According to transition-state theory on optB88-vdW//r²SCAN+rVV10, bis(acetylacetonato)dioxomolybdenum adsorbed on a full inhibitor layer of butanethiol (bound by BuSH → C4H9S* + ½ H2; 5.6 per nm²) on TiN(100) (clean surface) (1.78 nm² supercell) (remark: not checked against measurements; its electronic state is in doubt; the reference layer relaxed to a lower form; with estimated vibrations) has a base-10 logarithm of the rate constant for desorption of the intact molecule in s⁻¹ at 150 °C of 10.0, a base-10 logarithm of the rate constant for desorption of the intact molecule in s⁻¹ at 250 °C of 11.7 and a base-10 logarithm of the rate constant for desorption of the intact molecule in s⁻¹ at 350 °C of 12.8.